Compound; Symmetry; System; Theory; Remark; Result; experiment
Ti₂NbC₃; Pnma; -; r²SCAN; -; "ρ 5.90 g/cc; E_hull (compound itself excluded from the hull) -2 meV atom⁻¹; E_coh 7.34 eV per atom; D(EF) 0.25 per eV per atom"; -
MgCN2; C2/m; -; r²SCAN; -; r2SCAN electronic dielectric constant 3.08; -
MnAu₂Sn₃; P3m1; -; r²SCAN; -; "largest atomic magnetic moment 4.21 μB; Js 0.00 T; Fermi-level spin polarization magnitude 0.00 %; lowest energy among non-FM spin configurations, referenced to FM -8 meV per magnetic atom"; -
SrAcFeTaO₆; P2₁; -; r2SCAN+U; -; total magnetic moment per atom 0.00 μ_B/atom; -
LaAgMgSe₃; C2/m; -; r2SCAN+rVV10; -; calculated Eg^dir 0.39 eV; -
Fe₆H; P-4m2; -; r²SCAN; -; total magnetic moment per atom 2.22 μ_B/atom; -
MgCrF₅; C2/c; -; r2SCAN+U; -; "ρ 3.41 g/cc; E_hull (compound itself excluded from the hull) 50 meV atom⁻¹"; -
Mg3Mn2Ge2Te7; P3m1; -; r²SCAN; -; "largest atomic magnetic moment 4.37 μB; Js 0.00 T; lowest energy among non-FM spin configurations, referenced to FM -81 meV per magnetic atom"; -
In₂Cr₂O₇; C2/m; -; r2SCAN+U; -; volume 13.1 Å^3/atom; -
Sr₃Zn₂O₅; C2; -; r²SCAN; -; calculated Eg^dir 2.39 eV; -
V₂Se₃; R-3c; -; r2SCAN+rVV10; -; volume 19.8 Å^3/atom; -
Y₃TiO₆; Pm; -; r2SCAN+U; -; calculated Eg^dir 2.12 eV; -
CaRuO5; P-1; -; r²SCAN; -; total magnetic moment per atom 0.00 μ_B/atom; -
GaTe₃Cl₄; P1; start: HSE06; GW (G₀W₀@HSE06); -; calculated electronic band gap 2.70 eV; -
vanadium dioxide(M1); -; -; r2SCAN+U; -; "shear modulus G 94 GPa; elastic modulus (E) 246 GPa"; -
CuMgCrTe₃; Pmmm; -; r2SCAN+rVV10; -; total magnetic moment per atom 0.00 μ_B/atom; -
FeAl₂Ge; Pna2₁; -; r²SCAN; -; "ρ 5.24 g/cc; E_coh 3.98 eV per atom; D(EF) 0.293 per eV per atom"; -
HfZrSnO₅; P2₁/c; -; r2SCAN+rVV10; -; "ρ 7.13 g/cc; E_hull (compound itself excluded from the hull) 35 meV atom⁻¹; E_coh 7.00 eV per atom"; -
TaMoO; Pmn2₁; -; r²SCAN; the magnetic order is undecided; total magnetic moment per atom 0.00 μ_B/atom; -
CuFeIn₂O₅; P-6m2; -; r2SCAN+U+rVV10; -; "magnetisation with non-collinear order allowed 0.00 T; net magnetic moment per magnetic atom with unconstrained spin directions 0.00 μB"; -
Zn3BN3; R32; -; r²SCAN; -; E_form -0.01 eV per atom; -
chalcopyrite copper aluminum disulfide; -; -; r²SCAN; -; "direction-averaged CLTE at room temperature (full QHA with r2SCAN) 8.6 ppm/°C; percentage of the positive CTE contribution offset by negative-Grüneisen modes at room temperature (r2SCAN) 1 %; lowest principal thermal expansivity at room temperature from r²SCAN 4.6 ppm/°C; maximum coefficient of linear thermal expansion in any direction at room temperature (r2SCAN) 10.1 ppm/°C"; -
indium fluoride; R-3c; -; r²SCAN; -; E_form -2.80 eV per atom; formation enthalpy = -1189.9 kJ/mol (298 K)
cesium metaphosphate; P2₁/c; -; r2SCAN0; -; volume 18.5 Å^3/atom; -
MnCr₆VTe₁₂; P312; -; r²SCAN; -; total magnetic moment per atom 1.21 μ_B/atom; -
BaIn₂Ge₂As₂; R-3m; -; r²SCAN; -; "ρ 5.58 g/cc; E_hull (compound itself excluded from the hull) 35 meV atom⁻¹; E_coh 3.45 eV per atom; D(EF) 0.01 per eV per atom"; -
Y₄BiO₄I; Cmmm; -; r²SCAN; -; E_form -3.05 eV per atom; -
FePtCr2RhTe4; P3m1; -; r²SCAN; the magnetic order is undecided; "largest atomic magnetic moment 3.27 μB; Js 0.20 T; Fermi-level spin polarization magnitude 27 %; lowest energy among non-FM spin configurations, referenced to FM -151.5 meV per magnetic atom"; -
GeSi₂N₄; P-3m1; -; r²SCAN; -; volume 10.2 Å^3/atom; -
tungsten phosphide; I4₁md; -; derived from r2SCAN and from the RPA on formation and cohesion (on r2SCAN's orbitals); -; absolute deviation of the functional's formation energy E_f from the RPA value 0.01 eV per atom; -
FeAsTe; Pbca; -; r²SCAN; -; volume 17.8 Å^3/atom; -
AgZn₂InSe₃S; P1; light: sun, lifetime: 1, gap: HSE06, bands: semilocal; AMSET (on r2SCAN's bands); -; "electron drift mobility in the PV cell 538.2 cm²/(V s); μh in the photovoltaic cell 40.4 cm²/(V s)"; -